Calculated properties

HfBe5 [P6/mmm] | r2SCAN | root-mean-square displacement of Hf along one axis at 0 K: 0.029 Å | root-mean-square displacement of Be along one axis at 0 K: 0.063 Å